Calculated properties

Crystal & Space group & System & Method & Remark & Result \\
\hline
β-Ga2O3 & C2/m & Cr on Ga's site, octahedral Ga site, charge +1, 2 unpaired electrons & DFT-PBEsol & its small supercell probably lowers the symmetry; sensitive to a small gap between the defect's levels & on-site force constant of Cr (softest direction) 21.6 eV/Å²; on-site force constant of Cr (intermediate direction) 22.9 eV/Å²; on-site force constant of Cr (stiffest direction) 25.1 eV/Å² \\
3C-silicon carbide & F-43m & chromium interstitial (Cr_i), defect charge +1, spin magnetic moment 5 μB & DFT-r2SCAN & - & on-site force constant of Cr (in any direction) 25.2 eV/Å² \\